Simulation summary

1. Cl-terminated Si(001)-2×1 (except at the reaction site), reaction CH3* + H* → CH4(g) (recombinative desorption) at the two atoms of one dimer (Si-CH3 and Si-H), simulation box cross-sectional area: 2.36 nm2: HSE06-D3(BJ)//r²SCAN+rVV10 (remark: its k-points omit Γ, so the gap may be too wide; the reference surface relaxed to a lower form) calculated HOMO–LUMO gap of the thin slab before reaction (including surface states) 2.29 eV, position of the slab's highest filled level on the vacuum scale prior to the reaction step -6.54 eV, lowest unoccupied eigenvalue of the slab prior to the step (E_vac = 0) -4.25 eV, calculated band gap of the thin slab at the transition state (surface states included) 1.89 eV, calculated thin-slab band gap with surface states for the product surface after any gaseous product has desorbed 1.55 eV, ε_HOMO of the product slab relative to the vacuum level after removal of any volatile product -6.30 eV